DFT results

LAK on r2SCAN geometries predicts that an O atom (bonded to 2 In and 1 Zn; 2.43 Å from the defect) at interstitial H (charge -1; as a hydroxyl; nearest metals Zn at 2.3 Å, In at 2.5 Å, In at 2.6 Å, In at 3.0 Å and Ga at 3.5 Å) in low-density amorphous structure of InGaZnO<sub>4</sub> at 5.53 grams per cubic centimetre (remark: such values missed their lab check; a learned potential made the glass; metals trap two of the electrons, and in HSE06 such forms are almost never as stable as charge +1; includes a lasting rearrangement of the glass; the sign means little, as η is near 1) has a ¹⁷O quadrupolar coupling constant C_Q of -4.46 MHz.